Calculated properties

Crystal & Space group & Theory & Result & experiment \\
\hline
CsNaMoO$_4$·2H$_2$O & P2$_1$2$_1$2$_1$ & r2SCAN meta-GGA & conduction-band effective mass along b 8.3 m₀; conduction-band effective mass along c 13 m₀; effective electron mass in the a direction 13 m₀ & - \\
CrVO3 & R3c & r2SCAN+U & in-plane (ab) electron effective mass 6.1 m₀; conduction-band effective mass along c 46 m₀ & - \\
Na$_2$ScCrF$_8$ & Cmmm & r2SCAN+U & conduction-band effective mass along c 11 m₀ & - \\
TlAsO4 & Cmcm & r2SCAN meta-GGA & conduction-band effective mass along b 0.27 m₀; effective electron mass in the a direction 0.28 m₀; conduction-band effective mass along c 0.32 m₀ & - \\
Na$_2$UPu$_2$S$_6$ & C2/m & r2SCAN+rVV10 & effective electron mass in the a direction 5.5 m₀; conduction-band effective mass along b 6.1 m₀ & - \\
SrCu$_2$GeS$_4$ & P3$_2$21 & r2SCAN meta-GGA & in-plane (ab) electron effective mass 0.66 m₀; conduction-band effective mass along c 0.66 m₀ & - \\
BiOF & R$\bar{3}$m & r2SCAN meta-GGA & in-plane (ab) electron effective mass 0.53 m₀; conduction-band effective mass along c 0.62 m₀ & - \\
Li$_2$Mg$_3$H$_8$ & Cmce & r2SCAN meta-GGA & effective electron mass in the a direction 0.40 m₀; conduction-band effective mass along c 0.43 m₀; conduction-band effective mass along b 1.6 m₀ & - \\
Ba2NdMoO6 & C2/m & r2SCAN+U & effective mass of electrons at an angle of 2° to the normal of the (100) plane 0.62 m₀; m$_e$* at 2° from c 1.3 m₀; conduction-band effective mass along b 1.3 m₀ & - \\
Fe$_4$O$_5$F$_3$ & P$\bar{1}$ & r2SCAN+U & electron effective mass m$_e$* (3° off the b-axis) 0.45 m₀; effective mass of electrons at an angle of 4° to the normal of the (100) plane 3.0 m₀; electron effective mass at 2° from the normal to the ab plane 35 m₀ & - \\
Rb3PaS4 & Cmmm & r2SCAN+rVV10 & conduction-band effective mass along c 2.9 m₀; effective electron mass in the a direction 37 m₀ & - \\
Ac$_3$CuGa$_2$O$_9$ & P$\bar{3}$m1 & r2SCAN meta-GGA & in-plane (ab) electron effective mass 0.88 m₀; conduction-band effective mass along c 0.99 m₀ & - \\
C$_{16}$H$_{15}$ClN$_4$O$_2$ & P$\bar{1}$ & r2SCAN+rVV10 & effective electron mass at 11° to the [11$\bar{1}$] direction 3.1 m₀; effective electron mass at 18° to the [1$\bar{1}$1] direction 16 m₀ & - \\
Ac$_4$CuO$_7$ & C2/m & r2SCAN meta-GGA & conduction-band effective mass along b 0.44 m₀; effective electron mass in the a direction 4.6 m₀ & - \\
rhodonite (MnSiO3) & P-1 & r2SCAN+U & electron effective mass at 29° from the normal to the ac plane 0.42 m₀; conduction-band effective mass at 11° from the a axis 0.46 m₀; m$_e$* at 27° from c 0.48 m₀ & - \\
KCdP & P4/nmm & r2SCAN+rVV10 & in-plane (ab) electron effective mass 0.15 m₀; conduction-band effective mass along c 0.19 m₀ & - \\
In3WO7 & P1 & r2SCAN+U & effective electron mass at 9° to the [1$\bar{1}$$\bar{1}$] direction 0.41 m₀; effective electron mass at 13° to the [1$\bar{1}$1] direction 0.42 m₀; effective electron mass at 11° to the [110] direction 0.45 m₀ & - \\
AgSn$_2$(PO$_4$)$_3$ & R$\bar{3}$ & r2SCAN meta-GGA & in-plane (ab) electron effective mass 0.51 m₀; conduction-band effective mass along c 0.45 m₀ & - \\
Bi$_2$ScS$_4$Br & C2/m & r2SCAN+rVV10 & conduction-band effective mass along b 0.38 m₀; conduction-band effective mass at 6° from the a axis 1.4 m₀; electron effective mass at 6° from the normal to the ab plane 2.3 m₀ & - \\
CaAgTeF & P4/nmm & r2SCAN meta-GGA & in-plane (ab) electron effective mass 0.27 m₀; conduction-band effective mass along c 0.33 m₀ & - \\
PbCd2O4 & Pbam & r2SCAN meta-GGA & conduction-band effective mass along b 0.12 m₀; conduction-band effective mass along c 0.15 m₀; effective electron mass in the a direction 0.17 m₀ & PbCd2O4 (amorphous): electron mass = 0.3 m_e \\
YZr$_9$O$_{20}$ & P1 & r2SCAN meta-GGA & electron effective mass m$_e$* (5° off the b-axis) 8.5 m₀ & - \\
CoRe$_2$O$_8$·4H$_2$O & P$\bar{1}$ & r2SCAN+U+rVV10 & effective electron mass at 10° to the [1$\bar{1}$$\bar{1}$] direction 2.7 m₀; effective electron mass at 7° to the [11$\bar{1}$] direction 9.3 m₀; effective electron mass at 11° to the [1$\bar{1}$1] direction 30 m₀ & - \\
LaTaN$_3$ & Cm & r2SCAN meta-GGA & effective electron mass at 9° to the [10$\bar{1}$] direction 0.66 m₀; conduction-band effective mass along b 1.0 m₀; electron effective mass at 30° from the normal to the ab plane 1.3 m₀ & - \\